First-principles data

[LDA] IrSF in P3m1: CBM effective mass = 1.09 m₀